crystal	functional	ΔE$_{ZPE}$,ads [eV]	net adsorbate charge (Bader partitioning of the electron density) [e]	ΔΦ$_{ads}$ at an area of 1.12 nm² per adsorbate [eV]	ω$_{max}$ of the adsorbate (harmonic) [cm-1]
CH3 adsorbed on Mo(110)	rev-vdW-DF2	0.1	-0.51	-0.27	2803